Simulation summary

crystal	case	method	remark	result
bare Si(100) in the p(2×2) buckled-dimer reconstruction	C atom (in C4H10N; bonded to 2 H, N and C; one of 2 alike) of reacted Ta(NtBu)(NEt2)3 (split into C12H29N3Ta (on Si) and C4H10N (on Si)), at a coverage of 0.42/nm²	PBEsol ΔSCF on r²SCAN+rVV10 geometries	its lab check passed, but had no case like this; other products may be lower	C 1s binding energy (referenced to the vacuum level of the adsorbate-free surface, calibrated to one measured line) 290.42 eV
bare Ge(100) in the p(2×2) buckled-dimer reconstruction	C atom (in C5H5; bonded to H and 2 C; C-C 1.36 to 1.45 Å; one of 2 alike) of the adsorbed product of the step MgCp2 → Mg(C5H5)* + C5H5*, at a coverage of 0.78/nm²	PBEsol ΔSCF on r²SCAN+rVV10 geometries	its lab check passed, but had no case like this; the product may have lower forms	C 1s binding energy (referenced to the vacuum level of the adsorbate-free surface, calibrated to one measured line) 288.86 eV
clean Mo(110) surface	C atom (bonded to N and 3 C; one of 2 alike) of intact adsorbed W(NtBu)2(NMe2)2, at a coverage of 0.65/nm²	RPBE ΔSCF on r²SCAN+rVV10 geometries	its lab check passed, but had no case like this; partly dissociated, with a bond stretched by over 18%; at best metastable, as a reacted form is lower	C 1s binding energy (referenced to the Fermi level, calibrated to one measured line) 285.93 eV
clean TiN(100)	C atom (bonded to 3 H and N) of intact adsorbed HNEtMe, at a coverage of 0.86/nm²	PBEsol ΔSCF on r²SCAN+rVV10 geometries	its lab check passed, but had no case like this; the hole is probably overscreened in this small cell	C 1s binding energy (referenced to the Fermi level, calibrated to one measured line) 286.94 eV
bare (0001) β-Si$_{3}$N$_{4}$	C atom (bonded to 2 H and 2 C; C-C 1.50 to 1.52 Å) of intact adsorbed Ru(EtCp)2, at a coverage of 0.67/nm²	r²SCAN ΔSCF on r²SCAN+rVV10 geometries	its lab check passed, but had no case like this; the surface is metastable, as it has a lower form; partly dissociated, with a bond stretched by over 18%	C 1s binding energy (referenced to the vacuum level of the adsorbate-free surface, calibrated to one measured line) 291.53 eV
bare AlN(10-10)	C atom (in C2H6N; bonded to 3 H and N; C-N 1.42 Å) of reacted HfCp(NMe2)3 (split into C9H17HfN2 (on Al and N) and C2H6N (on Al)), coverage 0.59 per nm²	PBEsol ΔSCF on r²SCAN+rVV10 geometries	its lab check passed, but had no case like this; other products may be lower	C 1s binding energy (referenced to the vacuum level of the adsorbate-free surface, calibrated to one measured line) 290.42 eV
(101) face of alpha-cristobalite (SiO$_{2}$) bearing 4.9 fluorine atoms per square nanometer	C atom (bonded to 2 H, N and C; C-N 1.49 Å, C-C 1.52 Å) of intact adsorbed Hf(NEtMe)4, at a coverage of 0.61/nm²	HSE06 ΔSCF on r²SCAN+rVV10 geometries	its lab check passed, but had no case like this	C 1s binding energy (referenced to the vacuum level of the adsorbate-free surface, calibrated to one measured line) 291.95 eV
fluorinated monoclinic HfO2(001), with 7.6 bridging F per nm²	C atom (bonded to 3 H and C; one of 2 alike) of intact adsorbed acetylacetone (enol), coverage 0.95 per nm²	r²SCAN ΔSCF on r²SCAN+rVV10 geometries	its lab check passed, but had no case like this; one of several forms of this termination; the surface is metastable, as it has a lower form	C 1s binding energy (referenced to the vacuum level of the adsorbate-free surface, calibrated to one measured line) 291.18 eV
bare Ir(111)	C atom (bonded to 3 H and B, and to Ir of the surface; one of 3 alike) of intact adsorbed BMe3, coverage 0.98 per nm²	PBEsol ΔSCF on r²SCAN+rVV10 geometries	its lab check passed, but had no case like this; at best metastable, as a reacted form is lower	C 1s binding energy (referenced to the Fermi level, calibrated to one measured line) 283.68 eV
hydroxylated α-Al2O3(1-102), with 4.1 terminal OH and 4.1 bridging OH per nm²	C atom (bonded to 3 H and C) of intact adsorbed EtSH, coverage 0.82 per nm²	PBEsol ΔSCF on r²SCAN+rVV10 geometries	its lab check passed, but had no case like this; at best metastable, as a reacted form is lower	C 1s binding energy (referenced to the vacuum level of the adsorbate-free surface, calibrated to one measured line) 290.09 eV
clean Ru(0001) surface	C atom (in C7H9Ru; bonded to 3 C and Ru) of the adsorbed product of the step Ru(EtCp)2 → Ru(EtCp)* + EtCp*, at a coverage of 0.99/nm²	RPBE ΔSCF on r²SCAN+rVV10 geometries	its lab check passed, but had no case like this; the product may have lower forms	C 1s binding energy (referenced to the Fermi level, calibrated to one measured line) 284.54 eV
bare monoclinic ZrO2(-111)	C atom (bonded to 2 O, and to O and Zr of the surface) of intact adsorbed CO2, coverage 0.75 per nm²	HSE06 ΔSCF on r²SCAN+rVV10 geometries	its lab check passed, but had no case like this; less sure, as electrons probably drifted into a level that the hole pulls down	C 1s binding energy (referenced to the vacuum level of the adsorbate-free surface, calibrated to one measured line) 294.86 eV